Zr5NbC5 [C2/m], dilute O solute by r²SCAN → heat of solution of O on C's site -5.41 eV, heat of solution of O on C's site at saturation 0.38 eV, change of volume by one atom of O on C's site -0.1 Å³
cubic V8C7 [P4_332, No. 212], dilute-limit O incorporation by r²SCAN → heat of solution of O on C's site -2.42 eV, heat of solution of O on C's site at saturation 1.19 eV, change of volume by one atom of O on C's site 0.1 Å³
orthorhombic Nb2HfC2 [Immm, No. 71], dilute-limit O incorporation by r²SCAN → heat of solution of O on C's site -4.08 eV, heat of solution of O on C's site at saturation 1.73 eV, change of volume by one atom of O on C's site -1.9 Å³
hexagonal V3SiC2 [P6_3/mmc, No. 194], dilute-limit O incorporation by PBEsol → heat of solution of O on C's site -2.41 eV, heat of solution of O on C's site at saturation 1.65 eV, change of volume by one atom of O on C's site 1.9 Å³